Formula & Symmetry & Case & Method & Volume per atom [Å³ per atom] \\
\hline
Rb2SrSn4 & P63mc & no spin & DFT (PBE) & 39.1 \\
hexagonal LaZnSn & P6$_3$mc, #186 & - & r2SCAN meta-GGA & 26.4 \\